Computed values

An O atom (neighbours Ga at 1.85 Å (which has 4 O), Ga at 1.89 Å (4 O), In at 2.15 Å (6 O); 2.51 Å from the defect) at an O vacancy (charge +2; the missing O was bonded to 2 Ga and 1 Zn; nearest metals Zn at 1.6 Å, Ga at 2.3 Å, Ga at 2.3 Å, Ga at 2.6 Å and Ga at 3.2 Å) in amorphous InGaZnO₄ was studied in HSE06 on r²SCAN geometries (remark: such values missed their lab check; a learned potential made the glass), where its quadrupole coupling C_Q of ¹⁷O equals 4.61 MHz and its field-gradient asymmetry η equals 0.40.